Calculated properties

At the PBEsol (partly with r2SCAN force constants) + T-matrix and Boltzmann transport level, Al-site W (W_Al) in corundum (Al2O3) (charge q = 0, 2S = 3, n_def = 1×10²⁰ cm⁻³) (remark: the same calculation in r2SCAN missed its lab check; leaves out scattering by the defect's spin or reorientation) shows a mean phonon relaxation rate due to defect scattering at 2 THz of 5.1 ns⁻¹, a mean phonon relaxation rate due to defect scattering at 3 THz of 66 ns⁻¹, a mean phonon relaxation rate due to defect scattering at 4 THz of 460 ns⁻¹, a mean phonon relaxation rate due to defect scattering at 6 THz of 130 ns⁻¹, a mean phonon relaxation rate due to defect scattering at 8 THz of 110 ns⁻¹ and a mean phonon relaxation rate due to defect scattering at 12 THz of 120 ns⁻¹.
According to rev-vdW-DF2, the band of the N-C stretch of CH2 bonded to C and N (mixed with the N-C stretch of CH3 bonded to N; skeletal bend at Hf bonded to three N and two O; the higher in wavenumber of 2 such; one mode per cell) at the reacting site after the step O-H* + Hf(NEtMe)4 → O-Hf(NEtMe)3* + HNEtMe on α-cristobalite SiO2(101) surface with 4.9 single silanol groups per nm² (1.6 nm² supercell) (remark: the product may have lower forms) has an average length of the stretching bonds of 1.465 angstrom.
According to transition-state theory on optB88-vdW//r2SCAN+rVV10, tetrakis(dimethylamido)hafnium adsorbed on a full inhibitor layer of butanethiol (bound by BuSH → C4H9S* + ½ H2; 5.9 per nm²), less one molecule per cell, on clean (110) surface of molybdenum (cell footprint 1.54 nm², gas pressure set to 10 Pa) (remark: not checked against measurements; with estimated vibrations) has a log10 of the equilibrium fractional coverage of the molecular (non-dissociated) precursor state at 250 °C, ignoring its reactions of -8.4.
At the PBEsol ΔSCF on r2SCAN+rVV10 geometries level, an In atom (bonded to 2 C and N, and to O of the surface) of intact adsorbed (3-dimethylaminopropyl)dimethylindium on clean a-InGaZnO4 slab (coverage 0.86 × 10¹⁴ cm⁻²) (remark: not checked against measurements; one small patch, and a learned potential made the glass; partly dissociated, with a bond stretched by over 18%; at best metastable, as a reacted form is lower) shows a core-level In 3d5/2 binding-energy shift (relative to In bonded to 3 C and N in gaseous InMe2(dmp)) of 1.50 eV.
According to B3LYP-D4/C-PCM, the aqueous cleavage of the Ge-N bond of Ge(OH)3-NHGeH3 (a cluster model of germanium oxynitride) by F⁻ (3 further explicit waters, etchant at 1 mol/L, associative path) (remark: this method missed its lab check) has a ΔG(lower → upper point) at T = 25 °C using the barrier-determining pair from ωB97M-V of 51.0 kJ/mol.
At the r2SCAN+rVV10 level, layered hexagonal (held flat) Al0.67Sc0.33N with Ge on 6.25% of the cation sites and compensating vacancies on 2.08% of the cation sites (stress-free, one quasi-random Al28Sc16Ge3N48 cell) shows a V/N_cation of 21.97 Å3 and a c/a lattice parameter ratio of 1.250.
At the r2SCAN+rVV10 level, a Pt adatom on Ru(0001) shows a nearest Ru neighbor distance in the transition-state geometry of the most favorable hop of 2.48 angstrom, a vertical distance above the clean surface's outermost atom at the saddle of the minimum-barrier hop of 2.03 angstrom, a q_Bader(TS), lowest-barrier hop of -0.40 e and a magnitude of the adatom's Hirshfeld magnetic moment (spin only) at the easiest hop's transition state of 0.00 μB.
According to r²SCAN, InAs (F-43m) with S on 1.56% of the As sites (2.8×10²⁰ cm⁻³) (periodic array of neutral dopants, at the undoped r2SCAN+rVV10 lattice, no spin-orbit coupling) (remark: not checked against measurements) has a shift of the valence band maximum on doping, referenced to the host atomic cores of -0.031 eV, a Bloch spectral weight of the VB edge of 98 %, an atom-projected weight of S at the valence band edge E_V of 0.4 %, a conduction-band shift ΔE_c relative to the undoped crystal, aligned at the host cores of -0.054 eV, a Bloch character retained by the conduction band edge of 99 % and a proportion of the CBM wavefunction residing on S of 0.8 %.
At the r2SCAN-D4//rev-vdW-DF2 level, gaseous Cu3(C5HF6N2)3 in the saturated vapor over solid Cu3(C5HF6N2)3 (C5HF6N2 has SMILES FC(F)(F)c1cc(C(F)(F)F)[n-]n1) (molecular crystal, space group P-1, 2 formula units per primitive cell) (remark: the same calculation in rev-vdW-DF2 missed its lab check on differences between like compounds; melting and decomposition are ignored; this method overstates metal-organics' vapor pressures, on average over tenfold; a very soft mode may overstate the entropy and pressure) shows a molar fraction at a saturation vapour pressure of 1 Torr of 1.
At the r2SCAN + harmonic transition-state theory level, H interstitial migration in ZrB2 in P6/mmm ([001] direction, where diffusion is slowest, tunnelling not included) (remark: not checked against measurements) shows a log₁₀ D (D in m²/s) at 100 °C of -21.0, a log₁₀ D (D in m²/s) at 400 °C of -14.3, a log₁₀ D (D in m²/s) at 800 °C of -11.1, an Arrhenius activation energy E_a of diffusion at 400 °C of 1.12 eV and a log10 D_0 (D_0 in m²/s, T = 400 °C) of -5.9.
According to r2SCAN+rVV10, a 3-atom Mo cluster on bare Si0.5Ge0.5(100), with buckled dimers (p(2×2)) (non-reacted adsorption configuration) (remark: this method missed its lab check; an atom lies within the surface; may include a change of the surface itself; rests on an intact structure that is metastable against reacting with the surface; the flat form isn't level) has an energy of the heaped or upright form less the flat-lying form of -0.25 eV.
According to LAK on r2SCAN geometries, β-Ga2O3 (C2/m) with Cl on 1.11% of the O sites (6.3×10²⁰ cm⁻³) (periodic array of neutral dopants, site beside 3 Ga (1 of them tetrahedral), at the undoped r2SCAN lattice, no spin-orbit coupling) (remark: not checked against measurements) has a penetration of the Fermi level into the rigid conduction band of the undoped host filled with as many electrons of 0.820 eV and a rigid-band DOS at E_F of the host at the same n-type carrier concentration of 1.4e+21 per eV per cm³.
According to r²SCAN, polar orthorhombic (Pca21) HfO2 with Sn on 3.12% of the cation sites (stress-free, one quasi-random Hf31SnO64 cell, uniform polarization reversal with the polar and spacer layers swapping roles) (remark: the same calculation in r2SCAN+rVV10 missed its lab check; real films switch at far lower fields) has an E_c (intrinsic, max. path slope, forward) of 18.7 MV/cm and an E_c,int from the path's maximum slope, backward direction of 18.8 MV/cm.
According to r2SCAN+rVV10 with PBEsol's Born charges and ε∞, rutile TiO2 codoped with 1 Al_Ti and 1 Ta_Ti per 8 f.u. (stress-free monoclinic cell (Cm), most stable ordering examined, axes of the rutile prototype with a ≤ b, constant-strain values for one domain at 0 K) (remark: this method missed its lab check; the cell is polar, so this may be a frozen ferroelectric's response; undoped rutile TiO2 comes out much too soft) has a lowest eigenvalue of ε(0) of 85.3, a middle eigenvalue of the static dielectric tensor of 89.0 and a largest principal zero-frequency dielectric constant of 146.
According to r²SCAN, Ru5Mg2B4 in Pbam (DFT-r2SCAN optimised structure, c_0 < a_0 < b_0) has a G/A (ballistic) across (111) of 0.529 ×10¹⁵ S/m².
According to r²SCAN, an O vacancy near the interface of SiO2 on Si3N4 (d = 0.2 Å from interface 1 into a-Si3N4, local coordination 2 × Si) (remark: one site in one model; the carrier is trapped on other atoms nearby; the defect moves or rebonds away from this site; the same calculation in HSE06 missed its lab check) has an effective correlation energy U for defect charge q = 0 of 4.01 eV.